Computed values

1. SbTiO3 (No. 99): DFT (PBEsol) density 5.643 g/cm^3, average nearest-neighbor distance 1.962 Å, unit-cell parameter a 3.789 Å, lattice parameter c 4.460 Å, ⟨d⟩ from the Ti site to its 6 NNs 2.091 Å
2. Mg5MnSe2Te4 (No. 8): DFT (PBE) density 3.730 g/cm^3, average nearest-neighbor distance 2.649 Å, unit-cell parameter a 7.727 Å, cell length b 13.44 Å, lattice parameter c 7.244 Å, angle β between the conventional lattice vectors a and c 90.05 °
3. TiSSe (No. 164): PBE+D3(BJ) density 4.596 g/cm^3, average nearest-neighbor distance 2.477 Å, unit-cell parameter a 3.413 Å, lattice parameter c 11.39 Å, ⟨d⟩ from the Ti site to its 6 NNs 2.477 Å
4. Li6NI3 (No. 87): DFT (PBE) density 3.342 g/cm^3, average nearest-neighbor distance 2.235 Å, unit-cell parameter a 6.734 Å, lattice parameter c 9.565 Å, I-site bond distance averaged over the first neighbor shell 2.978 Å
5. AuBiBr4 (No. 65): PBE+D3(BJ) density 6.149 g/cm^3, average nearest-neighbor distance 2.810 Å, unit-cell parameter a 9.312 Å, cell length b 10.20 Å, lattice parameter c 4.128 Å, Br-site bond distance averaged over the first neighbor shell 2.827 Å
6. Pb4SiGe5 (Imm2): r2SCAN meta-GGA density 6.851 g/cm^3, average nearest-neighbor distance 2.617 Å, unit-cell parameter a 4.254 Å, cell length b 4.371 Å, lattice parameter c 31.81 Å, ⟨d⟩ from the Pb site to its 4 NNs 2.784 Å
7. Hf2Pt2S7Se (No. 8): r2SCAN meta-GGA density 6.754 g/cm^3, average nearest-neighbor distance 2.438 Å, unit-cell parameter a 12.09 Å, cell length b 7.329 Å, lattice parameter c 7.229 Å, angle β between the conventional lattice vectors a and c 126.2 °
8. MgNiO2 (No. 166): DFT (PBE) density 5.057 g/cm^3, average nearest-neighbor distance 2.110 Å, unit-cell parameter a 3.012 Å, lattice parameter c 14.42 Å, ⟨d⟩ from the Ni site to its 6 NNs 2.121 Å
9. TaSe2 (No. 12): PBE+D3(BJ) density 8.939 g/cm^3, average nearest-neighbor distance 2.557 Å, unit-cell parameter a 13.51 Å, cell length b 3.431 Å, lattice parameter c 8.642 Å, angle β between the conventional lattice vectors a and c 109.4 ° [measured: TaSe2 (α): density = 8.6 g/cm³]
10. CoFe (R-3m): DFT (PBEsol) density 8.806 g/cm^3, average nearest-neighbor distance 2.477 Å, unit-cell parameter a 2.488 Å, lattice parameter c 12.11 Å, shortest Co–X distance (X any atom) 2.477 Å [measured: CoFe (wairauite, Pm-3m): density = 8.23 g/cm³ (calculated from X-ray cell)]
11. Mg2Ti3O8 (No. 186): DFT (PBE) density 3.657 g/cm^3, average nearest-neighbor distance 1.963 Å, unit-cell parameter a 5.957 Å, lattice parameter c 9.463 Å, ⟨d⟩ from the Ti site to its 6 NNs 1.984 Å
12. Co (No. 227): DFT (PBEsol) density 8.910 g/cm^3, average nearest-neighbor distance 2.397 Å, unit-cell parameter a 6.412 Å, shortest Co–X distance (X any atom) 2.267 Å [measured: Co (α, hexagonal, P63/mmc): density = 8.9 g/cm³]
13. TiAl (R-3m): DFT (PBE) density 3.697 g/cm^3, average nearest-neighbor distance 2.867 Å, unit-cell parameter a 2.884 Å, lattice parameter c 14.00 Å, shortest Al–X distance (X any atom) 2.867 Å [measured: TiAl (P4/mmm): density = 3.91 g/cm³]
14. ZrTaSi (No. 62): DFT (PBEsol) density 9.460 g/cm^3, average nearest-neighbor distance 2.646 Å, unit-cell parameter a 6.947 Å, cell length b 3.604 Å, lattice parameter c 8.419 Å, ⟨d⟩ from the Zr site to its 9 NNs 2.938 Å
15. SrHg2As2 (No. 164): r2SCAN meta-GGA density 8.040 g/cm^3, average nearest-neighbor distance 2.806 Å, unit-cell parameter a 4.519 Å, lattice parameter c 7.458 Å, ⟨d⟩ from the Hg site to its 4 NNs 2.779 Å
16. Au (No. 229): DFT (PBE) density 18.13 g/cm^3, average nearest-neighbor distance 2.861 Å, unit-cell parameter a 3.304 Å, shortest Au–X distance (X any atom) 2.861 Å [measured: Au (ccp, Fm-3m): density = 19.32 g/cm³ (293 K)]